Calculated properties

Within r²SCAN+rVV10, the magnesium hafnium sulfide MgHf₃S₆ [R3̄] is found to have a net magnetization of 0.0 Bohr magnetons per atom.

Within PBEsol, Zr4Au2B [Fd-3m] is found to have a G of 39 GPa and a Young's modulus E of 108 GPa.

the silver copper gold oxide Ag₃Cu₈AuO₆ [P1̄] was studied in r²SCAN+U, where its κph,a (300 K, r2SCAN+U BTE) equals 1.76 W/(m·K), its lattice thermal conductivity along the b axis at 300 K (BTE, r2SCAN+U) equals 1.62 W/(m·K), its r²SCAN+U Boltzmann transport lattice thermal conductivity κ_lat along [001] at 300 K equals 1.66 W/(m·K), its phonon thermal conductivity κph in the direction where it is highest, from the Boltzmann equation with r2SCAN+U at 300 K equals 1.96 W/(m·K), its phonon mean free path at 50% cumulative lattice thermal conductivity at 300 K (BTE, r2SCAN+U) equals 4.3 nm and its average lattice thermal conductivity of the isotopically pure crystal at 300 K (BTE, r2SCAN+U) equals 1.63 W/(m·K).

Within r2SCAN, a TlCu₄TeSe₂(103) slab [P4/mmm] is found to have a work function φ of 4.6 eV.